First-principles data

Molybdenum at an interstitial site (Mo_i) in ferroelectric LiNbO3 in R3c was studied in DD-RSH-CAM (remark: the guest may have taken a host atom's site), where its minimum Mo–O interatomic distance in charge state +6 equals 1.79 Å, its minimum Mo–O interatomic distance in charge state +5 equals 1.79 Å, its minimum Mo–O interatomic distance in charge state +4 equals 1.94 Å and its minimum Mo–O interatomic distance in charge state +3 equals 2.09 Å.

Within DD-RSH-CAM, interstitial Mo in rutile TiO2 in P42/mnm (remark: this charge state isn't settled) is found to have a minimum Mo–O interatomic distance in charge state +6 of 1.75 Å, a minimum Mo–O interatomic distance in charge state +3 of 1.98 Å, a minimum Mo–O interatomic distance in charge state +2 of 2.00 Å, a minimum Mo–O interatomic distance in charge state +1 of 2.04 Å and a minimum Mo–O interatomic distance in charge state 0 of 2.00 Å.

Molybdenum at an interstitial site (Mo_i) in Y3Al5O12 garnet was studied in DFT-r2SCAN, where its minimum Mo–O interatomic distance in charge state +6 equals 1.77 Å, its minimum Mo–O interatomic distance in charge state +5 equals 1.78 Å, its minimum Mo–O interatomic distance in charge state +4 equals 1.88 Å, its minimum Mo–O interatomic distance in charge state +3 equals 2.00 Å, its minimum Mo–O interatomic distance in charge state +2 equals 1.99 Å and its minimum Mo–O interatomic distance in charge state +1 equals 2.08 Å.

Within DFT-HSE06, molybdenum at an interstitial site (Mo_i) in wurtzite ZnO (remark: the guest may have taken a host atom's site; this charge state isn't settled) is found to have a minimum Mo–O interatomic distance in charge state +6 of 1.78 Å, a minimum Mo–O interatomic distance in charge state +5 of 1.80 Å and a minimum Mo–O interatomic distance in charge state +4 of 1.87 Å.

Interstitial Mo in ceria (CeO2) in Fm-3m was studied in DFT-HSE06 (remark: this charge state isn't settled), where its minimum Mo–O interatomic distance in charge state +6 equals 1.80 Å, its minimum Mo–O interatomic distance in charge state +4 equals 2.12 Å, its minimum Mo–O interatomic distance in charge state +3 equals 2.17 Å and its minimum Mo–O interatomic distance in charge state +2 equals 2.21 Å.

Within DFT-r2SCAN, Mo on Ta's site in B-Ta2O5 in C2/c is found to have a minimum Mo–O interatomic distance in charge state -3 of 1.99 Å and a distance of the Mo atom from the lattice site, charge -3 of 0.25 Å.

Molybdenum at an interstitial site (Mo_i) in α-Ga2O3 in R-3c was studied in DFT-HSE06 (remark: the guest may have taken a host atom's site; this charge state isn't settled), where its minimum Mo–O interatomic distance in charge state +6 equals 1.75 Å, its minimum Mo–O interatomic distance in charge state +5 equals 1.79 Å, its minimum Mo–O interatomic distance in charge state +4 equals 1.89 Å and its minimum Mo–O interatomic distance in charge state +3 equals 2.04 Å.